According to LAK on r²SCAN geometries, an O atom (bonded to 1 Ga and 2 Zn; 2.78 Å from the defect) at an O vacancy holding two H (charge +2; as one H on metal and a hydroxyl; the missing O was bonded to 2 In and 2 Zn; nearest metals Zn at 1.8 Å, In at 2.1 Å, In at 2.4 Å, Zn at 3.0 Å and Ga at 3.4 Å) in amorphous In-Ga-Zn oxide (In:Ga:Zn = 1:1:2) (remark: such values missed their lab check; a learned potential made the glass) has a ¹⁷O quadrupole coupling C_Q (eQV_zz/h) of 4.61 MHz.
According to r2SCAN meta-GGA, an O atom (bonded to 3 In and 1 Zn; 3.42 Å from the defect) at an O vacancy (charge 0; the missing O was bonded to 3 In; nearest metals In at 1.5 Å, In at 1.9 Å, In at 2.6 Å, In at 3.0 Å and In at 3.5 Å) in amorphous In-Ga-Zn-O (In:Ga:Zn = 10:1:1) (remark: such values missed their lab check; a learned potential made the glass) has a ¹⁷O quadrupole coupling C_Q (eQV_zz/h) of 2.28 MHz and a η (EFG) of 0.55.
According to LAK on r²SCAN geometries, an O atom (bonded to 1 In and 2 Ga; 3.13 Å from the defect) at an O vacancy (charge 0; the missing O was bonded to 1 In and 2 Ga; nearest metals Ga at 1.6 Å, Ga at 1.7 Å, In at 2.2 Å, In at 3.3 Å and Ga at 3.5 Å) in amorphous InGaO_x (In/Ga = 1/2) (remark: such values missed their lab check; a learned potential made the glass) has a ¹⁷O quadrupole coupling C_Q (eQV_zz/h) of 4.39 MHz.
According to r2SCAN meta-GGA, an O atom (bonded to 2 Ga and 1 Zn at 1.82 to 2.00 Å) in amorphous In-Ga-Zn-O (In:Ga:Zn = 1:2:1) (non-defective cell, melt-quench realization 2) (remark: such values missed their lab check; a learned potential made the glass) has a ¹⁷O quadrupole coupling C_Q (eQV_zz/h) of -4.05 MHz and a η (EFG) of 0.84.
According to HSE06 on r²SCAN geometries, an O atom (bonded to 1 In, 1 Ga and 1 Zn; to 2 In, 1 Ga and 1 Zn without the defect; 2.02 Å from the defect) at an O vacancy (charge +2; the missing O was bonded to 2 In, 1 Ga and 1 Zn; nearest metals In at 2.0 Å, Zn at 2.1 Å, Ga at 2.3 Å, In at 2.8 Å and In at 2.8 Å) in a-InGaZnO4 (cooling rate 3 K/ps) (remark: such values missed their lab check; a learned potential made the glass; includes a lasting rearrangement of the glass) has a ¹⁷O quadrupole coupling C_Q (eQV_zz/h) of -2.60 MHz.
At the LAK on r²SCAN geometries level, an O atom (of a hydroxyl; neighbours Ga at 1.94 Å (which has 5 O), Ga at 1.97 Å (5 O); H at 0.968 Å; 0.97 Å from the defect) at interstitial H (charge +1; as a hydroxyl; nearest metals Ga at 2.4 Å, Ga at 2.5 Å, Ga at 3.0 Å, Ga at 3.3 Å and Ga at 3.4 Å) in non-crystalline Ga2O3 (remark: such values missed their lab check; a learned potential made the glass; the sign means little, as η is near 1) shows a ¹⁷O quadrupole coupling C_Q (eQV_zz/h) of 7.58 MHz and a η (EFG) of 0.99.
According to LAK on r²SCAN geometries, an O atom (bonded to 3 Ga; 3.54 Å from the defect) at an O vacancy (charge +2; the missing O was bonded to 1 In, 1 Ga and 1 Zn; nearest metals In at 2.8 Å, Zn at 2.9 Å, Ga at 3.1 Å, In at 3.3 Å and Ga at 3.5 Å) in amorphous In-Ga-Zn-O (In:Ga:Zn = 2:3:1) (remark: such values missed their lab check; a learned potential made the glass; includes a lasting rearrangement of the glass) has a ¹⁷O quadrupole coupling C_Q (eQV_zz/h) of 5.20 MHz.
According to HSE06 on r²SCAN geometries, an O atom (of a hydroxyl; neighbours Ga at 1.92 Å (which has 5 O), Zn at 2.00 Å (4 O); H at 0.995 Å; 1.0 Å from the defect) at interstitial H (charge +1; as a hydroxyl; nearest metals Ga at 2.3 Å, Zn at 2.5 Å, Zn at 2.9 Å, In at 3.0 Å and In at 3.1 Å) in amorphous In-Ga-Zn-O (In:Ga:Zn = 2:2:1) (remark: such values missed their lab check; a learned potential made the glass) has a ¹⁷O quadrupole coupling C_Q (eQV_zz/h) of 6.02 MHz and a η (EFG) of 0.39.
According to LAK on r²SCAN geometries, an O atom (bonded to 4 Zn at 1.98 to 2.05 Å) in amorphous In-Ga-Zn-O (In:Ga:Zn = 1:1:4) (non-defective cell, melt-quench realization 4) (remark: such values missed their lab check; a learned potential made the glass) has a ¹⁷O quadrupole coupling C_Q (eQV_zz/h) of 2.05 MHz.
At the LAK on r²SCAN geometries level, an O atom (bonded to 1 In and 3 Zn at 1.91 to 2.24 Å) in amorphous InZnO_x (In/Zn = 1/3) (non-defective cell, melt-quench realization 4) (remark: such values missed their lab check; a learned potential made the glass; the sign means little, as η is near 1) shows a ¹⁷O quadrupole coupling C_Q (eQV_zz/h) of -2.04 MHz.
At the r2SCAN meta-GGA level, an O atom (bonded to 3 In and 1 Zn; 2.99 Å from the defect) at interstitial H (charge -1; as H on metal; nearest metals In at 1.9 Å, In at 2.1 Å, In at 2.9 Å, In at 3.0 Å and Zn at 3.4 Å) in amorphous In-Ga-Zn-O (In:Ga:Zn = 4:1:1) (remark: such values missed their lab check; a learned potential made the glass; usually not the lowest form at this charge) shows a ¹⁷O quadrupole coupling C_Q (eQV_zz/h) of 2.48 MHz and a η (EFG) of 0.46.
At the r2SCAN meta-GGA level, an O atom (bonded to 1 In and 3 Zn; 3.20 Å from the defect) at interstitial H (charge -1; as a hydroxyl; nearest metals Zn at 2.3 Å, Zn at 2.6 Å, Zn at 2.6 Å, Zn at 2.6 Å and Zn at 2.7 Å) in amorphous InZnO_x (In/Zn = 1/2) (remark: such values missed their lab check; a learned potential made the glass; it may ionize in a larger cell; metals trap two of the electrons, and in HSE06 such forms are almost never as stable as charge +1; the sign means little, as η is near 1) shows a ¹⁷O quadrupole coupling C_Q (eQV_zz/h) of 2.49 MHz and a η (EFG) of 0.99.